crystal; symmetry; system; method; remark; result
diamond cubic Si; Fd-3m; C on Si's site next to interstitial O, charge 0, Cs symmetry, local vibrational mode: the highest of 5, an asymmetric Si-O-Si stretch; RPBE at r²SCAN's lattice; -; harmonic wavenumber for a supercell of 64 lattice sites with single-k-point sampling 1087 1/cm
amorphous SiO2 with a surface OH density of 4.1 nm⁻²; -; "band of the Si-O stretch of OH bonded to Si (mixed with the bend of OH bonded to Si; motion of the slab's own bonds; one mode per cell) at the reacting site before the step O-H* + O-Hf(NEtMe)3* → (O)2Hf(NEtMe)2* + HNEtMe (earlier: Hf(NEtMe)4 binds at O-H and loses NEtMe as HNEtMe), simulation cell of 1.5 nm²"; r²SCAN+rVV10; "such values missed their lab check in r2SCAN+rVV10; one small patch, and a learned potential made the glass"; harmonic wavenumber 971 1/cm
monoclinic HfO2; -; tantalum-carbon pair (Ta_Hf–C_O), charge -2, at a 4-fold site of O, C1 symmetry, local vibrational mode: the only one; HSE06 at r²SCAN's lattice; "its lab check passed, but had no case like this; may lie within the host's longitudinal optical band"; harmonic wavenumber 849 1/cm
β-Si3N4(0001) with 6.0 NH2 and 6.0 NH per nm²; -; "band of the scissor of NH2 bonded to Si (6 modes per cell) at the reacting site before the step N-MoF5* + N2H4 → N-MoF4(NHNH2)* + HF (earlier: MoF6 binds at N-H and loses F as HF; one surface proton had also moved), 1.5 nm² cell"; r²SCAN+rVV10; such values missed their lab check in r2SCAN+rVV10; "harmonic band position averaged over modes with intensities as weights 1550 1/cm; harmonic wavenumber after deuteration (H → D) 1158 1/cm"